Simulation summary

Within r²SCAN+rVV10, stibioclaudetite (SbAsO3) in P2_1/c is found to have a shear modulus of 19 GPa and an elastic modulus of 45 GPa.

Within r²SCAN+rVV10, Pr5C2Cl9 in P-1 is found to have a shear modulus of 21 GPa and an elastic modulus of 54 GPa.

Within GGA-PBE, GdMgAu in P-62m is found to have a shear modulus of 20.3 GPa and an elastic modulus of 55 GPa.

Co2ZnGe in Fm-3m was studied in r²SCAN, where its shear modulus equals 84 GPa and its elastic modulus equals 219 GPa.

YMgGa in P-62m was studied in GGA-PBE, where its shear modulus equals 48 GPa and its elastic modulus equals 114 GPa.

RbTh2Se6 in Immm was studied in r²SCAN, where its shear modulus equals 23 GPa and its elastic modulus equals 57 GPa.

Within r²SCAN, lithium hexafluorotitanate (Li2TiF6) in P-31m is found to have a shear modulus of 45 GPa and an elastic modulus of 111 GPa.

PdPtCuZn in P4/mmm was studied in r²SCAN, where its shear modulus equals 62 GPa and its elastic modulus equals 168 GPa.